Computed values

r²SCAN run on FeCoSi (space group Pnma) finished: net magnetic moment = 1.14 μB/atom
GGA-PBEsol run on Pt2NiCo (space group P-1, triclinic) finished: net magnetic moment = 0.84 μB/atom
LAK run on SrMnWO6 (space group P312) finished: net magnetic moment = 0.33 μB/atom
r²SCAN run on Ga2AgCo4Fe (space group P4/mmm, tetragonal) finished: net magnetic moment = 0.99 μB/atom
LDA run on Cu3V (space group P63/mmc, hexagonal) (remark: not the ground state) finished: net magnetic moment = 0.26 μB/atom
OFR2 run on RuCaO4 (space group I41/amd, tetragonal) finished: net magnetic moment = 0.00 μB/atom
GGA-PBEsol run on Zn2Co2AgAu2 (space group C2/m, monoclinic) (remark: doubtful: it relaxed to a cell whose proportions differ from the given one's by over 8%) finished: net magnetic moment = 0.38 μB/atom
HSEsol run on L12 Pd3Fe, at 7.5 gigapascals finished: net magnetic moment = 1.14 μB/atom; vs experiment: Pd3Fe (Cu3Au type, Pm-3m) at ambient pressure: saturation moment per atom 1.09 μB (0 K, ordered state)
N12 run on CuAu3Re (space group C2/c, monoclinic) finished: net magnetic moment = 0.20 μB/atom
BEEF-vdW run on Co2Ni3 (space group Cmmm, orthorhombic) finished: net magnetic moment = 1.08 μB/atom
OFR2 run on MnV3Se8 (space group R-3m, rhombohedral) (remark: not the ground state) finished: net magnetic moment = 0.52 μB/atom
HSE run on Cs2RhF6 (space group P-3m1) finished: net magnetic moment = 0.11 μB/atom
GGA-PBEsol run on Fe2TlTe3 (space group Cmcm) finished: net magnetic moment = 0.58 μB/atom
GGA-PBEsol run on Ni7Co (space group Fm-3m, cubic) finished: net magnetic moment = 0.77 μB/atom
r²SCAN run on FeIr4Ni2Pd (space group Pm) finished: net magnetic moment = 0.81 μB/atom
LDA run on Ir3Cr (space group Pm-3m, cubic) finished: net magnetic moment = 0.25 μB/atom
HSE run on PdCo2Fe (space group P3m1, trigonal) finished: net magnetic moment = 1.90 μB/atom
HISS run on VNa2S2F (space group C2/m, monoclinic) finished: net magnetic moment = 0.00 μB/atom
v2-sregTM run on Co5Ir2Ru3 (space group P3m1, trigonal) finished: net magnetic moment = 0.86 μB/atom
r²SCAN run on Gd2B3C2 (space group Cmmm) finished: net magnetic moment = 2.06 μB/atom
r²SCAN run on Fe2CaSi2 (space group I4/mmm, tetragonal), at 2 gigapascals finished: net magnetic moment = 0.80 μB/atom
HSE run on Al4FeMnMo6C4 (space group Cm, monoclinic), under uniaxial strain of +2.4% in the [010] direction finished: net magnetic moment = 0.20 μB/atom
r²SCAN run on NiPt2Co3Pd2 (space group I-4m2, tetragonal) finished: net magnetic moment = 1.09 μB/atom
GGA-PBEsol run on SnMn2YSi (space group I4mm, tetragonal), under uniaxial strain of +2% in the [110] direction finished: net magnetic moment = 0.00 μB/atom